Task: estimate the PW91 result for Sb(W) in a sheet of WSeTe (1 in 12) (remark: doubtful).
Answer: total magnetic moment per cell 1 μ_B

Q: What does DFT-LDA give for neutral v(N) (site 5 of 8) in Al3V3N8 (aluminum vanadium nitride) (Pm) (28-atom cell) (remark: doubtful: the moment doesn't fit the electron count, so bands are partly filled on this k-mesh)?
A: The total magnetic moment per cell is 0.818 μ_B and the maximum spin magnetic moment on a single atom is 0.473 μ_B.

Q: What does r2SCAN meta-GGA give for F(O) (next to 4 Be) in Be3CuO4 (beryllium copper oxide) (Amm2) (1 in 16)?
A: The total magnetic moment per cell is 3 μ_B and the maximum spin magnetic moment on a single atom is 0.536 μ_B.

Task: estimate the DFT (PBEsol) result for neutral V(Ge) in GeSi2 (C2/m) (36-atom cell).
Answer: total magnetic moment per cell 0.067 μ_B and maximum spin magnetic moment on a single atom 0.007 μ_B

Task: estimate the vdW-DF-cx result for Mn(Ni) in Ni-Cu compound NiCu2 (Fm-3m) (1 in 8) (remark: doubtful: the moment doesn't fit the electron count, so bands are partly filled on this k-mesh).
Answer: total magnetic moment per cell 3.82 μ_B and maximum spin magnetic moment on a single atom 3.679 μ_B

Task: estimate the revTPSS result for a neutral Al vacancy in SrAl2B2O7 (R32) (36-atom cell).
Answer: total magnetic moment per cell 3 μ_B and maximum spin magnetic moment on a single atom 0.851 μ_B

Q: What does DFT (PBE) give for Pb substituting for In in CuPt-ordered InAlP2 (R3m) (1 in 7)?
A: The total magnetic moment per cell is 0.926 μ_B and the maximum spin magnetic moment on a single atom is 0.098 μ_B.

Q: What does DFT (PBE) give for Ni(Ga) in Ga2AlAs3 (gallium aluminum arsenide) (I-4m2) (1 in 10) (remark: doubtful: the moment doesn't fit the electron count, so bands are partly filled on this k-mesh)?
A: The total magnetic moment per cell is 2.755 μ_B and the maximum spin magnetic moment on a single atom is 1.031 μ_B.